Simulation summary

optB88-vdW//rev-vdW-DF2 predicts that AlCl3 adsorbed on Al-terminated θ-CuAl2(001) precovered with 1.1 iPr-amd per nm² (1.83 nm² cell, iPr-amd: N,N'-diisopropylacetamidinate) (remark: the same calculation in rev-vdW-DF2 missed its lab check on clean surfaces; the clean surface's cell may differ in width) has an adsorption energy relative to that on the clean surface (positive = destabilized) of -0.23 eV.
rev-vdW-DF2 gives HCOOH on CH2CHCH2-precovered Rh(111) (3.0 CH2CHCH2/nm²) (lateral cell area: 1.01 nm²) (remark: this method missed its lab check on clean surfaces; an adsorbed state may be short-lived) an adsorption energy relative to that on the clean surface (positive = destabilized) of 0.12 eV.
RPBE//rev-vdW-DF2 gives H2 adsorbed on I-precovered Mo(110) with 6.2 I atoms per nm² (lateral cell area: 1.12 nm²) (remark: the same calculation in rev-vdW-DF2 missed its lab check on clean surfaces; it may split as it lands) an adsorption energy relative to that on the clean surface (positive = destabilized) of 0.33 eV.
RPBE//rev-vdW-DF2 predicts that SiH3 adsorbed on O-precovered Ru(10-15) with 8.9 O atoms per nm² (lateral cell area: 1.35 nm²) (remark: the same calculation in rev-vdW-DF2 missed its lab check on clean surfaces; the layer rearranges into a higher form than its reference, and a lower one may exist; an adsorbed state may be short-lived; the search may have missed a lower arrangement of the layer) has an adsorption energy relative to that on the clean surface (positive = destabilized) of 0.94 eV.
r2SCAN+rVV10//rev-vdW-DF2 predicts that Ni(CO)4 adsorbed on (111)-oriented, Ni/Si-terminated NiSi after prior adsorption of 5.2 Cl atoms per nm² (lateral cell area: 1.16 nm²) (remark: the same calculation in rev-vdW-DF2 missed its lab check on clean surfaces; an adsorbed state may be short-lived; it binds differently on the clean surface) has an adsorption energy relative to that on the clean surface (positive = destabilized) of 1.04 eV.
optB88-vdW//rev-vdW-DF2 predicts that Al(CH3)3 adsorbed on Al/Ni-terminated NiAl(110) precovered with 1.2 iPr-dad per nm² (1.64 nm² cell, iPr-dad: 1,4-diisopropyl-1,4-diazabutadiene) (remark: the same calculation in rev-vdW-DF2 missed its lab check on clean surfaces; the clean surface's cell may differ in width) has an adsorption energy relative to that on the clean surface (positive = destabilized) of -0.24 eV.
r2SCAN+rVV10//rev-vdW-DF2 gives SiH2CH3 on the Si-terminated tetragonal WSi2(112) surface at an initial F coverage of 16.9 atoms/nm² (lateral cell area: 1.24 nm²) (remark: the same calculation in rev-vdW-DF2 missed its lab check on clean surfaces; the surface itself rearranges; the layer rearranges into a lower form than its reference; an adsorbed state may be short-lived; the layer has a lower arrangement that the search missed; may include a further rebuilding of the surface) an adsorption energy relative to that on the clean surface (positive = destabilized) of 1.22 eV.
rev-vdW-DF2 predicts that SiH3N(CH3)2 on amidinate-precovered (1.3 iPr-amd nm⁻²) Si-terminated CoSi2(111) (1.49 nm² cell, iPr-amd: N,N'-diisopropylacetamidinate) (remark: this method missed its lab check on clean surfaces; it may split as it lands; the clean surface's cell may differ in width) has an adsorption energy relative to that on the clean surface (positive = destabilized) of 0.70 eV.